crystal	functional	remark	reaction energy (each species adsorbed separately) [eV]
reaction Ru(Cp)* + O* → Ru* + cyclo[CH(O)CHCHCHCH]* on Ru(0001)	optB88-vdW//rev-vdW-DF2	this method puts whole depositions too far uphill	1.54